formula	symmetry	functional	remark	m_e* [m0]
monoclinic Ba4InSb4Tl3	Cm	DFT-PBEsol	doubtful	0.45
trigonal F6GeLiRb	P312	r2SCAN+D3(BJ)	-	0.66
tetragonal BiLuO8PY	I-4m2	DFT-r2SCAN	-	0.64
WMoO6	R3m	MS2	-	0.91
orthorhombic Cd2MgTe4Zn	Pmm2	vdW-DF-cx	-	0.10
rhombohedral Hg3MgSeTe3	R3m	DFT-HSE06	doubtful: the gap is so narrow that the bands may be inverted	0.03
Bi4Al3GaO12	P-1	DFT-r2SCAN	-	0.49
trigonal As3B4Ga2Sb3	P3m1	DFT-HSE06	-	0.18
triclinic As3Mg2PPbSn	P1	optB86b-vdW	doubtful: the gap is so narrow that the bands may be inverted	0.03
orthorhombic Ac2Ba2BrIO4	Amm2	BEEF-vdW	-	0.39
monoclinic CdSTe5Zn5	Cm	DFT-PBEsol	-	0.11
monoclinic CdMg2S4Zn	Cm	DFT-r2SCAN	-	0.23
trigonal Hf3SSe5	P3m1	GLLB-SC	-	0.53
K2Mg3GeP4	C222	EV93	-	0.48
cubic Co4GeSi3V4	P-43m	TASK	-	0.39
rhombohedral BrCl2Rb	R-3m	WC	-	0.99